DFT (r2SCAN) gives the Zn_Al substitutional defect at the (101) symmetric [010]-tilt grain boundary in θ-CuAl₂ (substituting for Al 1.6 Å from the boundary plane, one solute atom per 0.92 nm²) (remark: not checked against measurements; a lower structure of the clean boundary exists) an impurity segregation energy with respect to a substitutional lattice site in bulk CuAl₂ (negative if bound) of -0.10 eV.